Computed values

When Ca2Pd2Bi (Immm, No. 71) is calculated with r²SCAN, the ratio of the second-greatest to the greatest of the three principal plasma energies is 0.55, the share of sunlight that a flat surface absorbs is 48 %, the transmittance of daylight through a film 10 nm thick is 27 %, the plasmonic quality −ε1/ε2 at 633 nm is 0.00, the reflectance at 633 nm is 52 % and the contrast of the reflectance between polarisations at 633 nm is 17 points.

When a (301) slab of Ni8Si (I4/mmm, No. 139) is calculated with r²SCAN, the work function is 4.98 eV.

We ran r²SCAN on Rb2LiGaF6 (R-3m, No. 166) and found that its electronic permittivity by r2SCAN is 2.14.

We ran r²SCAN on the (112) surface of Al2SbAs (P-4m2) and found that its ionization energy is 5.26 eV.

We ran r²SCAN on CaHfPt2 (Fm-3m, No. 225) and found that its formation energy is -0.94 eV per atom.

We ran r²SCAN on MnNiSn (F-43m, No. 216) and found that its formation energy is -0.20 eV per atom.

We ran DD-RSH-CAM with spin-orbit coupling on lithium metathiogermanate (Li2GeS3) (Cc, No. 9) and found that its theoretical band gap is 4.60 eV.

When LiAlGeTe4 (I-4, No. 82) is calculated with r²SCAN, the bulk modulus is 22 GPa.